Task: estimate the ωB97M-V//r²SCAN+rVV10 result for the reaction O-H* + Ir(acac)3 → O-Ir(acac)2* + Hacac (first ligand exchange) on α-Al2O3(0001), hydroxylated, 15.3 bridging OH groups/nm² (in-plane supercell area 1.37 nm²) (remark: not checked against measurements; a structure isn't fully relaxed).
Answer: reaction energy (from the separated reactants to the separated products, at the best site found) 0.19 eV

Task: estimate the detailed balance with unit sticking on r²SCAN+rVV10//rev-vdW-DF2 result for CH3Cl surface species on a Ni2Al3(10-11) slab with aluminum termination (remark: the same calculation in rev-vdW-DF2 missed its lab check on binding energies).
Answer: log10 of the desorption rate constant in s⁻¹ (200 °C) 10.0, log10 of the desorption rate constant in s⁻¹ (300 °C) 10.7 and log10 of the desorption rate constant in s⁻¹ (400 °C) 11.2

Q: What does r²SCAN+rVV10 give for Rh on As's site in alpha-As2Te3 in C2/m (on the 4i site with 6 Te neighbours at a mean 2.87 Å)?
A: The distance from the Rh atom to its nearest neighbour, Te (charge 0) is 2.62 Å and the displacement of the Rh atom from the lattice site (charge 0) is 0.15 Å.

Q: What does RPBE//r²SCAN+rVV10 give for the ligand transfer F* + SiI(CH3)3 → I* + SiF(CH3)3, which hands I to a top Zn atom (originally bonded to 4 F and 1 O) on fluorinated ZnO(10-10) in the wurtzite structure, 11.9×10¹⁴ F/cm² (1.34 nm² slab cell) (remark: not checked against measurements; the surface is metastable, as it has a lower form)?
A: The energy of the most strongly bound state found (relative to the separated reactants) is -0.70 eV and the reaction energy (from the most strongly bound state found to the separated products) is -0.36 eV.

Q: What does rev-vdW-DF2 give for Ru_Ti in C49-TiSi2(021) (Si termination, site depth 4.5 Å) (cell axes ordered a < c < b) (remark: the real surface would probably be partly covered by its own adatoms)?
A: The height of Ru above the clean surface's top atoms is -4.46 Å, the displacement of Ru from the lattice site is 0.20 Å, the distance from Ru to the nearest Si is 2.50 Å, the Bader charge of Ru is -0.65 e and the largest displacement of a host atom is 0.11 Å.

Q: What does DFT-r2SCAN give for the W_Mo–F_Mo pair (with F off-center) in molybdenum (Mo) in Im-3m, No. 229 (supercell of 108 sites, pair distance 4.17 Å, ideal sites 3.15 Å apart, no shared host neighbours, F with 5 neighbouring Mo)?
A: The change in the relaxation volume on pairing is 0.0 Å³, the largest displacement of a host atom is 0.08 Å, the Bader charge of W is -0.24 e, the shortest W-Mo distance is 2.72 Å, the displacement of W off the lattice site is 0.04 Å and the Bader charge of F is -0.79 e.

Q: What does PBEsol on r²SCAN+rVV10 geometries give for anatase TiO2 co-doped with 1 In and 1 Sb on Ti sites per 16 formula units (relaxed to zero stress, lowest-energy configuration sampled, SG P1, axes as in ideal anatase, a ≤ b) (remark: not checked against measurements)?
A: The mean Born effective charge of In along a is 3.90 e, the mean Born effective charge of In along b is 3.81 e, the mean Born effective charge of In along c is 3.76 e, the mean Born effective charge of O along a is -3.07 e, the mean Born effective charge of O along b is -3.03 e and the mean Born effective charge of O along c is -2.70 e.

Task: estimate the HSE06 + one-dimensional multiphonon theory result for Be on Ga's site in beta-Ga2O3 in C2/m (on the Ga site with 4 O neighbours at a mean 1.84 Å, net spin 1 μB at charge 0 and 0 μB at charge -1) (remark: the carrier changes its orbital on the way; such values missed their lab check badly, and real capture can be far faster).
Answer: direct multiphonon capture cross-section at 300 K (electron capture at charge 0) 1.4e-20 cm², direct multiphonon capture cross-section at 150 K (electron capture at charge 0) 2.4e-21 cm², direct multiphonon capture cross-section at 450 K (electron capture at charge 0) 7.1e-20 cm², direct multiphonon capture coefficient at 300 K (electron capture at charge 0) 3.2e-13 cm³/s and activation energy of the capture cross-section near 300 K (electron capture at charge 0) 0.10 eV